Simulation summary

BiSbSe2I2 (space group Pmn21), -2.25% isotropic strain within the (010) plane
functional: PET-OMat-S+D3(BJ) (machine-learned potential)
atomic volume: 30.3 Å3/atom